Computed values

F on O's site in amorphous In-Zn oxide (In:Zn = 1:3), mean over sites
functional: HISS + transition-state theory with r2SCAN prefactors
remark: a learned potential made the glass; not checked against measurements; a lower hop is often missed; one hop doesn't show how mobile it is
log₁₀ of the minimum-barrier F site-to-site hop rate (per s), charge +1, at 100 °C: -10.3
log₁₀ of the minimum-barrier F site-to-site hop rate (per s), charge +1, at 250 °C: -3.7
log₁₀ of the minimum-barrier F site-to-site hop rate (per s), charge +1, at 400 °C: 0.0